Computed values

PBEsol on r2SCAN+rVV10 geometries gives a free-standing (111) film of 5 cation layers cut from polar orthorhombic (Pca21) Hf0.5Zr0.5O2 (polar axis c, Hf and Zr in alternate planes, with 4 H2O taken up on each face and 1 × (H⁺ taken off on the positive face and H⁺ added on the negative face) per 45 Å² cell) (remark: not checked against measurements; some molecules are loosely bound and turn easily; sensitive to the arrangement of H) a ΔE_vac (P+ surface minus P− surface) of 0.96 eV.
r2SCAN+rVV10 gives a substrate-free HfO₂ film with a thickness of 8 cation layers, cut parallel to the (011) plane of the polar Pca21 crystal (P ∥ c, 3 × (O → 2 F) per face, 37 Å² cell) (remark: not checked against measurements) a ΔE_vac (P+ surface minus P− surface) of -0.62 eV.
LDA on r2SCAN+rVV10 geometries predicts that a substrate-free ZrO₂ film with a thickness of 5 cation layers, cut parallel to the (111) plane of the polar Pca21 crystal (polar c axis, -1.5% in-plane biaxial strain, unpassivated) (remark: not checked against measurements; it may have no barrier to the lower form; only metastable) has a ΔE_vac (P+ surface minus P− surface) of -1.81 eV.
r2SCAN on r2SCAN+rVV10 geometries predicts that a free-standing (0001) film of 6 cation layers cut from wurtzite (P63mc) ZnO (2×2 cell, with 1 × (OH⁻ added on the positive face and H⁺ added on the negative face) per 36 Å² cell) (remark: not checked against measurements; unsure, as the film's gap is nearly or fully closed in r2SCAN+rVV10; sensitive to the arrangement of H) has a ΔE_vac (P+ surface minus P− surface) of -3.84 eV.